With PBEsol, we obtain for a neutral indium antisite on the scandium site (InSc) (site 4 of 4) in AlIn2Sc4N7 (space group Imm2) (28-site supercell, all Δμ = 0 relative to the elemental phases) a formation enthalpy of 4.7 eV. With PBEsol, we obtain for a neutral scandium antisite on the vanadium site (Sc_V) in VZnScO4 (space group Imma) (28-site supercell, all Δμ = 0 relative to the elemental phases) a formation enthalpy of -3.0 eV. With PBEsol, we obtain for the neutral selenium vacancy (VSe) in NpOSe (space group P4/nmm) (24-site supercell, all Δμ = 0 relative to the elemental phases) a formation enthalpy of 2.0 eV. Calculations on a neutral Sn vacancy in Mg4Au2Sn (space group R-3m) (28-atom cell, from the pure elements) with r2SCAN yield a formation enthalpy of 0.3 eV. Calculations on a neutral N vacancy (site 3 of 5) in Ga5AlN5P (space group Cm) (36-atom cell, from the pure elements) with LDA (remark: doubtful: it includes the strain energy of another functional's geometry) yield a formation enthalpy of 2.9 eV. With WC, we obtain for a neutral Ru vacancy in ZrRuAu2 (space group P4/mmm) (32-atom cell, from the pure elements) (remark: doubtful: it includes the strain energy of another functional's geometry) a formation enthalpy of 1.8 eV. Calculations on the neutral palladium vacancy (VPd) in GaPdY2 (space group P21/m) (32-site supercell, all Δμ = 0 relative to the elemental phases) with PBEsol yield a formation enthalpy of 2.4 eV. With rSCAN, we obtain for a neutral gallium antisite on the aluminum site (GaAl) (next to 4 Al, 4 Ga and 4 Nb) in Al3Ga3Nb2 (space group P-4m2) (32-site supercell, all Δμ = 0 relative to the elemental phases) (remark: doubtful: it includes the strain energy of another functional's geometry) a formation enthalpy of 0.3 eV. Calculations on a neutral Eu vacancy in EuC2 (space group I4/mmm) (24-atom cell, C-rich) with SevenNet-l3i5 (machine-learned potential) yield a formation enthalpy of 4.3 eV. Calculations on neutral hydrogen in an interstitial position (H_i) in K2GeCl6 (space group I4/m) (36-site supercell, all Δμ = 0 relative to the elemental phases) with LDA (remark: doubtful: it includes the strain energy of another functional's geometry) yield a formation enthalpy of 0.4 eV. Calculations on neutral hydrogen in an interstitial position (H_i) in Tl2CaBr4 (space group P-1) (35-site supercell, all Δμ = 0 relative to the elemental phases) with LDA (remark: doubtful: it includes the strain energy of another functional's geometry) yield a formation enthalpy of 2.2 eV. With HSE06, we obtain for neutral copper in an interstitial position (Cu_i) in YK2SbS4 (space group P2/m) (32-site supercell, all Δμ = 0 relative to the elemental phases) (remark: doubtful: it includes the strain energy of another functional's geometry) a formation enthalpy of 1.2 eV. Calculations on a neutral H interstitial in Zr5Ti3N8 (space group P2/m) (32-atom cell, from the pure elements) with r2SCAN+D3(BJ)-ATM yield a formation enthalpy of 1.6 eV. Calculations on the neutral aluminum vacancy (VAl) in AlCoIrTa (space group P4mm) (32-site supercell, all Δμ = 0 relative to the elemental phases) with r2SCAN+rVV10 yield a formation enthalpy of 3.9 eV. With PBEsol, we obtain for the neutral tungsten vacancy (VW) (site 2 of 8) in W8NbTa3 (space group P3m1) (36-site supercell, all Δμ = 0 relative to the elemental phases) a formation enthalpy of 4.8 eV. Calculations on the neutral potassium vacancy (VK) in elpasolite-type FeLiK2F6 (30-site supercell, all Δμ = 0 relative to the elemental phases) with PBEsol yield a formation enthalpy of 4.9 eV. With r2SCAN, we obtain for a neutral In vacancy in HfTiInAl (space group P4mm) (32-atom cell, from the pure elements) a formation enthalpy of 2.3 eV. Calculations on the neutral chlorine vacancy (VCl) in PbBaCl4 (space group P4/mmm) (24-site supercell, all Δμ = 0 relative to the elemental phases) with r2SCAN yield a formation enthalpy of 3.9 eV. With r2SCAN, we obtain for the neutral selenium vacancy (VSe) in AlAgSe2 (space group P-4m2) (32-site supercell, all Δμ = 0 relative to the elemental phases) a formation enthalpy of 2.5 eV. With HSE06, we obtain for a neutral native aluminum interstitial (Al_i) in Al3MgSr (space group I-4m2) (45-site supercell, all Δμ = 0 relative to the elemental phases) (remark: doubtful: it includes the strain energy of another functional's geometry) a formation enthalpy of 2.1 eV. With r2SCAN, we obtain for a neutral Ta-on-Sn antisite in Ta2Fe3Sn (space group P63/mmc) (36-atom cell, from the pure elements) a formation enthalpy of 0.1 eV. With LDA, we obtain for neutral carbon in an interstitial position (C_i) in PdTi10Sb5 (space group C2) (32-site supercell, all Δμ = 0 relative to the elemental phases) (remark: doubtful: it includes the strain energy of another functional's geometry) a formation enthalpy of 0.7 eV. With BEEF-vdW, we obtain for the neutral aluminum vacancy (VAl) (site 3 of 3) in Al5Ni4Nb (space group P4/mmm) (40-site supercell, all Δμ = 0 relative to the elemental phases) (remark: doubtful: it includes the strain energy of another functional's geometry) a formation enthalpy of 2.4 eV. With PET-OMAD-S (machine-learned potential), we obtain for a neutral Sb-on-S antisite (2-fold site) in AuSbS2 (space group P-1) (32-atom cell, from the pure elements) a formation enthalpy of 1.3 eV.